Computed values

reaction Ru(C2H5)Cp(CO)2* + H* → RuCp(CO)2* + C2H6* on Ru(10-11); rev-vdW-DF2 (remark: this method missed its lab check; the barrier may be far too high, as the path may not begin at the reactant's lowest pose); activation barrier from the separately adsorbed reactants: 1.75 eV
c-[C(CHCH<sub>2</sub>)CH(O)CHCHCH]* + O* → c-[C(CHCH)CH(O)CHCHCH]* + OH* on Rh(100); optB88-vdW//rev-vdW-DF2 (remark: the same calculation in rev-vdW-DF2 missed its lab check); activation barrier from the separately adsorbed reactants: 1.46 eV